{"formula": "O–Sn_Si–O hop of P at Si(001)/SiO2 (model A, site 20, Sn at the Si⁴⁺ position, θ(Si–O–Si) = 144°, 132°)", "xc": "HSE06 (CP2K, on a learned potential's structure, spin orbit: False)", "energy change in the hop [eV]": -1.32, "migration barrier [eV]": 0.388}
{"formula": "As hopping along Si³⁺-Si³⁺-O at a Si(001)/SiO2 interface, model B (entry 1: Si-Si 2.26 Å, Si-O-Si 123°)", "xc": "PET-MAD (a learned potential)", "energy change in the hop [eV]": 0.989, "migration barrier [eV]": 3.97}
{"formula": "phosphorus diffusion via O-Si⁴⁺-O around site 1 in amorphous SiO2 model A (Si-O-Si bond angles of 119° and 138°)", "xc": "HSE06 (VASP, on relaxed structures, test path: True)", "energy change in the hop [eV]": 0.152, "migration barrier [eV]": 2.01}
{"formula": "interfacial N diffusion step in Si(001)/SiO2 (model B, entry 35, path Si⁰→Si²⁺→O, r(Si-Si) = 2.42 Å, θ(Si-O-Si) = 145°, strain = -4.5%)", "xc": "PET-MAD (a learned potential)", "energy change in the hop [eV]": 4.23, "migration barrier [eV]": 5.27}
{"formula": "H diffusion along Si¹⁺–O–Si⁴⁺ at the Si(110)/SiO2 interface (model D, crossing 16, Si–O–Si angle 140°)", "xc": "PET-MAD (a learned potential)", "energy change in the hop [eV]": 0.280, "migration barrier [eV]": 1.25}
{"formula": "a-SiO2 model C with C migrating around site 33 along O-Si(IV)-O (Si-O-Si = 126° and 155°)", "xc": "PET-MAD (a learned potential)", "energy change in the hop [eV]": 0.398, "migration barrier [eV]": 3.03}
{"formula": "O hopping along Ge(for Si⁰)-Si²⁺-CH2(for O) at a Si(001)/SiO2 interface, model A (entry 10: Si-Si 2.37 Å, Si-O-Si 138°)", "xc": "HSE06 (VASP, on a learned potential's structure)", "energy change in the hop [eV]": 1.15, "migration barrier [eV]": 4.35}
{"formula": "Si²⁺–O–Si⁴⁺ migration pathway for S across bridge #21 (150° angle at O) at the Si(001)–SiO2 interface (model B) subjected to +5.0% strain", "xc": "PET-MAD (a learned potential)", "energy change in the hop [eV]": 0.290, "migration barrier [eV]": 1.04}
{"formula": "palladium atom moving along the S–Si⁴⁺–S linkage, with sulfur in place of both oxygen atoms, in model A of amorphous SiO2 (around site 30, Si–O–Si bond angles of 127° and 132°)", "xc": "PET-MAD (a learned potential)", "energy change in the hop [eV]": 0.0441, "migration barrier [eV]": 0.392}
{"formula": "N migration along the Si⁰–Si³⁺–CH2 path (CH2 replacing O) at the Si(110)/SiO2 interface (model A, entry 19, Si–Si bond length 2.37 Å, Si–O–Si bond angle 139°)", "xc": "PET-MAD (a learned potential)", "energy change in the hop [eV]": 1.91, "migration barrier [eV]": 2.48}
{"formula": "sulfur jump along O–Si(IV)–NH in model A of amorphous SiO2 (NH in place of oxygen, around 28, Si–O–Si bond angles 126° and 147°)", "xc": "PET-MAD (a learned potential, repeats: 2x2x1)", "energy change in the hop [eV]": -0.918, "migration barrier [eV]": 2.69}
{"formula": "Ge hopping along O-Si⁴⁺-O in amorphous SiO2, model G (around 77: Si-O-Si 133° and 142°)", "xc": "PET-MAD (a learned potential)", "energy change in the hop [eV]": 0.299, "migration barrier [eV]": 1.79}
{"formula": "H hopping along NH(for O)-Sc(for Si⁴⁺)-O in amorphous SiO2, model A (around 12: Si-O-Si 123° and 154°) at +5.0% strain", "xc": "PET-MAD (a learned potential)", "energy change in the hop [eV]": 1.54, "migration barrier [eV]": 1.59}
{"formula": "O hopping along O-Sn(for Si⁴⁺)-O at a Si(110)/SiO2 interface, model B (around 23: Si-O-Si 139° and 128°)", "xc": "PET-MAD (a learned potential)", "energy change in the hop [eV]": 0.0947, "migration barrier [eV]": 0.381}
{"formula": "Si hopping along Si³⁺-O-C(for Si³⁺) at a Si(110)/SiO2 interface, model A (across 17: Si-O-Si 143°)", "xc": "PET-MAD (a learned potential)", "energy change in the hop [eV]": -1.57, "migration barrier [eV]": 0.114}
{"formula": "O–Si⁴⁺–O migration pathway of thallium around site 33 at the interface between Si(001) and SiO2 (model A, Si–O–Si angles of 171° and 154°)", "xc": "PET-MAD (a learned potential)", "energy change in the hop [eV]": -1.16, "migration barrier [eV]": 0.277}
{"formula": "gallium diffusion via Si⁰-Si³⁺-O in the rough Si(001)/SiO2 interface model (entry 1, d(Si-Si) = 2.35 Å, ∠Si-O-Si = 115°) at an applied strain of +0.4%", "xc": "PET-MAD (a learned potential)", "energy change in the hop [eV]": 1.37, "migration barrier [eV]": 1.41}
{"formula": "Pd hopping along Si⁰-Ge(for Si³⁺)-CH2(for O) at a Si(111)/SiO2 interface, model A (entry 45: Si-Si 2.36 Å, Si-O-Si 141°)", "xc": "PET-MAD (a learned potential)", "energy change in the hop [eV]": 0.905, "migration barrier [eV]": 1.13}
{"formula": "N hopping along Ge(for Si²⁺)-B(for O)-Si⁴⁺ at a Si(001)/SiO2 interface, model B (across 26: Si-O-Si 153°) at +7.0% strain", "xc": "PET-MAD (a learned potential)", "energy change in the hop [eV]": -0.803, "migration barrier [eV]": 1.88}
{"formula": "P jump via Si(0)-Si(3+)-NH (NH replacing O, Si(110)/SiO2 interface, model A, entry #43, r(Si-Si) = 2.37 Å, θ(Si-O-Si) = 145°) at strain ε = +6.3%", "xc": "PET-MAD (a learned potential)", "energy change in the hop [eV]": 2.12, "migration barrier [eV]": 2.59}
{"formula": "P hopping along Si²⁺-O-Ge(for Si²⁺) at a Si(001)/SiO2 interface, model B (across 7: Si-O-Si 137°)", "xc": "PET-MAD (a learned potential)", "energy change in the hop [eV]": -0.669, "migration barrier [eV]": 0.119}
{"formula": "B hopping along Si²⁺-N(for O)-Si⁴⁺ at a Si(001)/SiO2 interface, model B (across 20: Si-O-Si 149°)", "xc": "PET-MAD (a learned potential)", "energy change in the hop [eV]": 0.722, "migration barrier [eV]": 1.38}
{"formula": "Si hopping along Si⁰-Si³⁺-O at a Si(001)/SiO2 interface, model A (entry 1: Si-Si 2.39 Å, Si-O-Si 118°)", "xc": "PET-MAD (a learned potential)", "energy change in the hop [eV]": 0.779, "migration barrier [eV]": 1.15}
{"formula": "O hopping along CH2(for O)-Si⁴⁺-SiH2(for O) at a Si(001)/SiO2 interface, model B (around 30: Si-O-Si 153° and 157°) at -1.5% strain with charge +1", "xc": "PET-MAD (a learned potential)", "energy change in the hop [eV]": -1.86, "migration barrier [eV]": 1.80}
{"formula": "O hopping along O-Ge(for Si⁴⁺)-O in amorphous SiO2, model E (around 31: Si-O-Si 120° and 120°)", "xc": "HSE06 (VASP, on relaxed structures)", "energy change in the hop [eV]": 0.161, "migration barrier [eV]": 2.20}
{"formula": "O migration along the Si²⁺–Si³⁺–O path at the Si(001)/SiO2 interface (model B, entry 15, Si–Si distance 2.32 Å, Si–O–Si angle 138°)", "xc": "hybrid DFT (HSE06)", "energy change in the hop [eV]": 6.86, "migration barrier [eV]": 7.54}
{"formula": "Si hopping along Si⁰-C(for Si¹⁺)-CH2(for O) at a Si(110)/SiO2 interface, model A (entry 46: Si-Si 2.36 Å, Si-O-Si 146°) at +1.4% strain", "xc": "PET-MAD (a learned potential)", "energy change in the hop [eV]": -0.540, "migration barrier [eV]": 0.966}
{"formula": "Li hopping along O-Si⁴⁺-P(for O) in amorphous SiO2, model E (around 37: Si-O-Si 121° and 139°)", "xc": "PET-MAD (a learned potential)", "energy change in the hop [eV]": 0.428, "migration barrier [eV]": 0.676}
{"formula": "B hopping along Si²⁺-O-Ge(for Si⁴⁺) at a Si(001)/SiO2 interface, model B (across 21: Si-O-Si 150°)", "xc": "HSE06 (VASP, on a learned potential's structure, mesh: 2)", "energy change in the hop [eV]": -0.603, "migration barrier [eV]": 0}
{"formula": "Al hopping along O-Si⁴⁺-O in amorphous SiO2, model A (around 79: Si-O-Si 137° and 138°)", "xc": "r2SCAN (VASP, on a learned potential's structure)", "energy change in the hop [eV]": 0.157, "migration barrier [eV]": 1.38}
{"formula": "O hopping along Si²⁺-BH(for O)-Si⁴⁺ at a thick Si(001)/SiO2 interface, model F (across 25: Si-O-Si 159°) at +2.5% strain", "xc": "PET-MAD (a learned potential)", "energy change in the hop [eV]": -0.395, "migration barrier [eV]": 2.76}
{"formula": "sulfur hop along Si¹⁺–O–Si⁴⁺, with Ge substituted for both Si atoms and Po for O, in model C of the Si(111)/SiO2 interface (across site 30, Si–O–Si bond angle of 144°)", "xc": "hybrid DFT (HSE06)", "energy change in the hop [eV]": 0.273, "migration barrier [eV]": 1.06}